First-principles data

According to LAK ΔSCF on r²SCAN geometries, a Ga atom (neighbours O at 1.83, 1.84 and 1.95 Å; H at 1.59 Å; nearest metal Ga at 3.04 Å; 1.59 Å from the defect) at an O vacancy holding two H (charge +2; as one H on metal and a hydroxyl; the missing O was bonded to 2 Ga and 1 Zn; nearest metals Ga at 1.8 Å, Zn at 2.0 Å, Ga at 2.7 Å, Zn at 3.1 Å and Zn at 3.6 Å) in low-density a-InGaZnO4 model with ρ = 5.24 g·cm⁻³ (remark: not checked against measurements; a learned potential made the glass; without the cell's charged background, about 0.2 eV higher per unit of positive charge) has a core-level Ga 2p binding-energy shift (relative to its element's mean in the defect-free film) of 0.33 eV. At the HSE06 ΔSCF on r²SCAN geometries level, substitutional Sr on the Ga site in beta-Ga2O3 (space group C2/m) (charge -1, on the Ga site with 6 O at 1.94 to 2.07 Å, atom: Ga with 4 O at 1.78 to 1.86 Å, 3.4 Å from the defect) (remark: such values missed their lab check, which had only other elements) shows a core-level Ga 2p binding-energy shift (relative to the same site in the perfect crystal) of -0.51 eV and a core-level Ga 2p binding-energy shift (relative to the mean over Ga's sites in the perfect crystal) of -0.46 eV.